DFT results

| compound | system | theory | Pt-F distance (bond that the reaction breaks) [Å] | Pt-F Mayer bond order (bond that the reaction breaks) | Si-H distance (bond that the reaction breaks) [Å] | Si-H Mayer bond order (bond that the reaction breaks) | Pt-H distance (bond that the reaction forms) [Å] | Pt-H Mayer bond order (bond that the reaction forms) |
|---|---|---|---|---|---|---|---|---|
| post-reactive complex for PtF₆ + SiH₂Cl₂ → PtHF₅ + SiHCl₂F (ligand exchange, gas phase) | triplet electronic state | ωB97X-D3(BJ) | 3.21 | 0.02 | 3.19 | 0.00 | 1.50 | 0.88 |